First-principles data

When LaY2Ir [Pnma] is calculated with DFT-r2SCAN, the G is 20 GPa and the Young's modulus is 53 GPa.